First-principles data

Compound	Theory	Result
NdTe (100)/CaO (100) junction	r²SCAN+rVV10	minimum atom–atom distance between film and substrate 2.37 Å; interfacial dipole 1.77 eV
Ta2C (0001)/KF (100) junction	r²SCAN+rVV10	minimum atom–atom distance between film and substrate 2.19 Å; interfacial dipole 4.49 eV
P4/mmm CoPt(001) on P-4m2 AlGaAs2(001) [zincblende (100)]	r²SCAN+rVV10	minimum atom–atom distance between film and substrate 2.32 Å; interfacial dipole 0.0320 eV
I4/mmm In(110) on Pnma CaSc2O4(001)	r²SCAN+rVV10	minimum atom–atom distance between film and substrate 2.20 Å; interfacial dipole 0.887 eV
MnAs (10-10)/CuInS2 (110) junction	r²SCAN+rVV10	minimum atom–atom distance between film and substrate 2.30 Å; interfacial dipole -0.282 eV
SrTl (110)/Sr2ZnN2 (001) junction	r²SCAN+rVV10	minimum atom–atom distance between film and substrate 2.63 Å; interfacial dipole 2.11 eV
Ta2C (01-11)/InGaSb2 (100) [zincblende (110)] junction	r²SCAN+rVV10	minimum atom–atom distance between film and substrate 2.17 Å; interfacial dipole 0.107 eV
Au (111)/Ag2SiO3 (010) junction	r²SCAN+rVV10	minimum atom–atom distance between film and substrate 2.22 Å; interfacial dipole -0.0693 eV
In (110)/InI (010) junction	r²SCAN+rVV10	minimum atom–atom distance between film and substrate 3.47 Å; interfacial dipole -0.0611 eV
Pt (100)/TiO2 (112) [I41/amd] junction	r²SCAN+rVV10	minimum atom–atom distance between film and substrate 1.99 Å; interfacial dipole -0.180 eV
P42/mnm IrO2(100) on P63/mmc MoS2(0001)	r²SCAN+rVV10	minimum atom–atom distance between film and substrate 2.82 Å; interfacial dipole 0.617 eV
V3B2 (100)/CaSc2O4 (100) junction	r²SCAN+rVV10	minimum atom–atom distance between film and substrate 1.88 Å; interfacial dipole 1.94 eV
Fddd TiGe2(010) on P21/m ZrS3(001)	r²SCAN+rVV10	minimum atom–atom distance between film and substrate 2.27 Å; interfacial dipole -0.179 eV
ZrNi3 (10-10)/XeF2 (101) junction	r²SCAN+rVV10	minimum atom–atom distance between film and substrate 1.92 Å; interfacial dipole -1.23 eV
SnS (100)/Cu2O (110) junction	r²SCAN+rVV10	minimum atom–atom distance between film and substrate 2.15 Å
NbAs2 (001)/ZnSnF6 (01-12) junction	r²SCAN+rVV10	minimum atom–atom distance between film and substrate 2.06 Å; interfacial dipole -2.03 eV
CoSn (10-10)/Ge2As2Te5 (0001) junction	r²SCAN+rVV10	minimum atom–atom distance between film and substrate 2.41 Å; interfacial dipole -0.00872 eV
TiN (100)/VS4 (010) junction	r²SCAN+rVV10	minimum atom–atom distance between film and substrate 2.53 Å; interfacial dipole -0.912 eV
AuSn4 (110)/AgInTe2 (001) junction, fit 2	r²SCAN+rVV10	minimum atom–atom distance between film and substrate 2.77 Å; interfacial dipole -1.07 eV
Cu2ZnSnSe4 (100)/Cu2ZnSnS4 (100) junction	r²SCAN+rVV10	minimum atom–atom distance between film and substrate 2.24 Å
CoSi2 (110)/B6O (01-12) junction	r²SCAN+rVV10	minimum atom–atom distance between film and substrate 1.85 Å; interfacial dipole 0.309 eV
HfMo2 (110)/cubic CdS (110) junction	r²SCAN+rVV10	minimum atom–atom distance between film and substrate 2.47 Å; interfacial dipole -0.201 eV
ZrTe3 (001)/MgO (100) junction	r²SCAN+rVV10	minimum atom–atom distance between film and substrate 3.31 Å; interfacial dipole -0.0846 eV
TaTe4 (100)/SiC2N4 (100) junction	r²SCAN+rVV10	minimum atom–atom distance between film and substrate 2.67 Å; interfacial dipole -2.25 eV
Fm-3m Au(100) on P-3m1 Hf2N2S(01-11)	r²SCAN+rVV10	minimum atom–atom distance between film and substrate 2.15 Å; interfacial dipole 0.557 eV
hexagonal Co (10-10)/tetragonal BaTiO3 (100) junction	r²SCAN+rVV10	minimum atom–atom distance between film and substrate 1.92 Å; interfacial dipole 0.396 eV
Cd (0001)/HfO2 (010) [Pbca] junction	r²SCAN+rVV10	minimum atom–atom distance between film and substrate 2.42 Å
NbAs2 (001)/rhombohedral MoS2 (0001) junction	r²SCAN+rVV10	minimum atom–atom distance between film and substrate 2.43 Å; interfacial dipole -0.770 eV
Re (10-11)/Lu2SiO5 (20-1) junction	r²SCAN+rVV10	minimum atom–atom distance between film and substrate 1.99 Å; interfacial dipole 1.58 eV
Pnma Co2Si(101) on C2/m MgMoO4(110)	r²SCAN+rVV10	minimum atom–atom distance between film and substrate 1.79 Å; interfacial dipole 0.706 eV
LaSF (001)/Cu2O (110) junction	r²SCAN+rVV10	minimum atom–atom distance between film and substrate 2.13 Å; interfacial dipole 0.00138 eV
Pm-3m LaZn(110) on Fm-3m CaF2(110), fit 2	r²SCAN+rVV10	minimum atom–atom distance between film and substrate 2.52 Å; interfacial dipole 2.41 eV